First-principles data

1. the reaction Ru(cymene)(chd)* → Ru(cyclo[C(C(CH3)2)CHCHC(CH3)CHCH])(chd)* + H* on Ru(0001) precovered with 5.7 CO per nm², 1.59 nm² cell, chd: 1,3-cyclohexadiene, cymene: p-cymene: harmonic transition-state theory on RPBE//rev-vdW-DF2 (remark: may be too fast, as any rise to the separated fragments isn't counted; the reactant is unbound in this method, so this means little) log10 of the forward rate constant in s⁻¹ (200 °C) 3.9, log10 of the forward rate constant in s⁻¹ (300 °C) 5.5, log10 of the forward rate constant in s⁻¹ (400 °C) 6.7
2. reaction hfac* → CHC(CF3)O* + CF3CO* on Ir(100), hfac: hexafluoroacetylacetonate: harmonic transition-state theory on r2SCAN+rVV10//rev-vdW-DF2 (remark: the same calculation in rev-vdW-DF2 missed its lab check on barriers) log10 of the forward rate constant in s⁻¹ (200 °C) 7.1, log10 of the forward rate constant in s⁻¹ (300 °C) 8.1, log10 of the forward rate constant in s⁻¹ (400 °C) 8.9, log10 of the backward rate constant in s⁻¹ (300 °C, per site at unit coverages) 0.7
3. C2H4* → 2 CH2* on Rh(100): harmonic transition-state theory on optB88-vdW//rev-vdW-DF2 (remark: the same calculation in rev-vdW-DF2 missed its lab check on barriers) log10 of the forward rate constant in s⁻¹ (200 °C) 0.2, log10 of the forward rate constant in s⁻¹ (300 °C) 2.4, log10 of the forward rate constant in s⁻¹ (400 °C) 3.9, log10 of the backward rate constant in s⁻¹ (300 °C, per site at unit coverages) 4.5, log10 of the reaction probability per collision from the gas (300 °C) -1.8